PBEsol+SOC run on Cs2RhClBr5 (I4mm, no. 107) finished: density of electronic states g(E) within roughly 0.2 eV on either side of the Fermi level = 0.978 states/eV per atom, maximum atom-resolved spin moment = 0.328 μ_B, maximum magnitude of the site-projected orbital moment = 0.142 μ_B
optB86b-vdW run on SrCaIr2Fe2Si4 (C222, no. 21), on the lattice of SrCaIr2Fe2Ge4 finished: density of electronic states g(E) within roughly 0.2 eV on either side of the Fermi level = 0.636 states/eV per atom